Calculated properties

According to DFT-r2SCAN, Ta-site Bi in L12 TaRh3 (Pm-3m) (1 out of 8) has a lattice constant a of 3.881 Å, a mean distance from the doped site to its 12 nearest neighbours of 2.810 Å and a change in volume per atom of 1.326 %.